Simulation summary

As4Te3 (R-3m), on the lattice of As4Se3
functional: LDA
remark: doubtful: it relaxed to a cell whose proportions differ from the given one's by over 8%
density of states within about 0.2 eV of the Fermi energy: 0.186 states/eV per atom